Simulation summary

We ran PBEsol on ClI2Li3 (Imm2) (-0.75% (001) biaxial strain) and found that its total (electronic + ionic) dielectric constant is 5.1.

When Cl4Cs2RbTl (I4/mmm) (-1% axial strain in the [001] direction) is calculated with PBEsol, the lowest Γ-point phonon frequency excluding acoustic modes (imaginary reported as negative) is -54.63 cm-1.